Formula  Space group  Functional  Lattice parameter along the a axis [angstrom]  b-axis length [angstrom]  Unit cell dimension c [angstrom]
ordered Sc₀.₅Ga₀.₅N  Cm  r²SCAN  11.40  3.382  6.081